Q: What does transition-state theory on r2SCAN+rVV10 give for the reaction HfCpCl3 → Hf(C5H5)Cl2* + Cl* (HfCpCl3 = trichloro(cyclopentadienyl)hafnium) at a full inhibitor layer of butanethiol (bound by BuSH → C4H9S* + ½ H2; 6.1 per nm²), less one molecule per cell, on bare Cu(111) (1.48 nm² cell, gas at 10 Pa) (remark: not checked against measurements; a product has no bond to the surface, and might desorb; the product can fall back, so it assumes a further step that takes 1 s; with estimated vibrations)?
A: The base-10 logarithm of the per-site net rate in s⁻¹ at 150 °C, assuming no competing reactions is -24.7, the base-10 logarithm of the per-site net rate in s⁻¹ at 250 °C, assuming no competing reactions is -22.0 and the base-10 logarithm of the per-site net rate in s⁻¹ at 350 °C, assuming no competing reactions is -20.7.

Q: What does transition-state theory on HSE06-D3(BJ)//r2SCAN+rVV10 give for the reaction N-H* + Si2H6 → N-SiH3* + SiH4 on amorphous Si3N4 with surface densities of 4.3 NH2 and 4.3 NH per nm² (supercell area 1.16 nm², p_gas = 10 Pa) (remark: r2SCAN+rVV10 missed its lab check on sticking probabilities; a lower path may exist; its edge-sharing tetrahedra may be unusually reactive; one patch of a glass that a learned potential made; the slab has a lower form; with estimated vibrations)?
A: The base-10 logarithm of the per-site net rate in s⁻¹ at 150 °C, assuming no competing reactions is -7.4, the base-10 logarithm of the per-site net rate in s⁻¹ at 250 °C, assuming no competing reactions is -5.8, the base-10 logarithm of the per-site net rate in s⁻¹ at 350 °C, assuming no competing reactions is -4.7 and the base-10 logarithm of the per-site net rate in s⁻¹ at 450 °C, assuming no competing reactions is -3.8.

Task: estimate the transition-state theory on HSE06-D3(BJ)//r2SCAN+rVV10 result for the reaction O-[C4H12NSi]* + HfCl4 → O-HfCl3* + [C4H12NSi]Cl at a full inhibitor layer of bis(dimethylamino)dimethylsilane (bound by SiMe2(NMe2)2 + H* → SiC4H12N* + C2H7N; 1.8 per nm²) on amorphous Al2O3 with 7.2 OH per nm² (1.11 nm² cell, gas at 10 Pa) (remark: not checked against measurements; an unconfirmed saddle; one patch of a glass that a learned potential made; the separated products may be too high; the slab has a lower form; with estimated vibrations).
Answer: base-10 logarithm of the per-site net rate in s⁻¹ at 150 °C, assuming no competing reactions -13.0, base-10 logarithm of the per-site net rate in s⁻¹ at 250 °C, assuming no competing reactions -8.3 and base-10 logarithm of the per-site net rate in s⁻¹ at 350 °C, assuming no competing reactions -6.9

Q: What does transition-state theory on HSE06-D3(BJ)//r2SCAN+rVV10 give for the reaction O-H* + SiHCl3 → O-SiCl3* + H2 on amorphous SiO2 surface with an OH density of 4.1 nm⁻² (supercell area 1.45 nm², p_gas = 10 Pa) (remark: r2SCAN+rVV10 missed its lab check on sticking probabilities; one patch of a glass that a learned potential made; the slab has a lower form; with estimated vibrations)?
A: The base-10 logarithm of the per-site net rate in s⁻¹ at 150 °C, assuming no competing reactions is -8.5, the base-10 logarithm of the per-site net rate in s⁻¹ at 250 °C, assuming no competing reactions is -7.2, the base-10 logarithm of the per-site net rate in s⁻¹ at 350 °C, assuming no competing reactions is -6.3 and the base-10 logarithm of the per-site net rate in s⁻¹ at 450 °C, assuming no competing reactions is -5.7.

Q: What does transition-state theory on optB88-vdW//r2SCAN+rVV10 give for the reaction Ru(cymene)(chd) → Ru(cymene)* + chd* (Ru(cymene)(chd) = (1,3-cyclohexadiene)(p-cymene)ruthenium) at a full inhibitor layer of acetylacetone (enol) (bound by Hacac → C5H7O2* + ½ H2; 2.5 per nm²) on bare Ru(0001) surface (supercell area 1.57 nm², p_gas = 10 Pa) (remark: not checked against measurements; from a constrained structure, not a true saddle; its electronic state is in doubt; the final products' energy is unknown; the inhibitors move aside, over an unknown barrier; with estimated vibrations)?
A: The base-10 logarithm of the per-site net rate in s⁻¹ at 150 °C, assuming no competing reactions is -30.3, the base-10 logarithm of the per-site net rate in s⁻¹ at 250 °C, assuming no competing reactions is -25.0 and the base-10 logarithm of the per-site net rate in s⁻¹ at 350 °C, assuming no competing reactions is -21.4.

Q: What does transition-state theory on ωB97M-V//r2SCAN+rVV10 give for the reaction O-H* + Hf(NO3)4 → O-Hf(NO3)3* + HNO3 on amorphous HfO2 surface with an OH density of 6.7 nm⁻² (supercell area 1.19 nm², p_gas = 10 Pa) (remark: r2SCAN+rVV10 missed its lab check on sticking probabilities; a lower, reacted state exists; one patch of a glass that a learned potential made)?
A: The base-10 logarithm of the per-site net rate in s⁻¹ at 150 °C, assuming no competing reactions is 1.9, the base-10 logarithm of the per-site net rate in s⁻¹ at 250 °C, assuming no competing reactions is 3.7, the base-10 logarithm of the per-site net rate in s⁻¹ at 350 °C, assuming no competing reactions is 4.0 and the base-10 logarithm of the per-site net rate in s⁻¹ at 450 °C, assuming no competing reactions is 4.0.

Q: What does transition-state theory on r2SCAN+rVV10 give for the reaction C6H13* → C6H12 + H* at a full inhibitor layer of hexanethiol (bound by HexSH → C6H13* + S* + ½ H2; 2.6 per nm²) on bare Mo(110) surface (lateral cell area: 1.54 nm²) (remark: this method missed its lab check on layers' densities and losses; the loss may only thin the layer)?
A: The base-10 logarithm of the per-site net rate in s⁻¹ at 150 °C, assuming no competing reactions is 3.7, the base-10 logarithm of the per-site net rate in s⁻¹ at 250 °C, assuming no competing reactions is 6.6, the base-10 logarithm of the per-site net rate in s⁻¹ at 350 °C, assuming no competing reactions is 8.5 and the base-10 logarithm of the per-site net rate in s⁻¹ at 450 °C, assuming no competing reactions is 9.8.

Task: estimate the transition-state theory on rev-vdW-DF2//r2SCAN+rVV10 result for the reaction InCp → C5H4In* + H* (by C-H scission, with the H going to the surface's N; InCp = (cyclopentadienyl)indium) on clean TiN (100) facet (supercell area 1.16 nm², p_gas = 10 Pa) (remark: this method missed its lab check on sticking probabilities; its electronic state is in doubt; the product can fall back, so it assumes a further step that takes 1 s; with estimated vibrations).
Answer: base-10 logarithm of the per-site net rate in s⁻¹ at 150 °C, assuming no competing reactions -18.1, base-10 logarithm of the per-site net rate in s⁻¹ at 250 °C, assuming no competing reactions -16.9, base-10 logarithm of the per-site net rate in s⁻¹ at 350 °C, assuming no competing reactions -16.2 and base-10 logarithm of the per-site net rate in s⁻¹ at 450 °C, assuming no competing reactions -15.6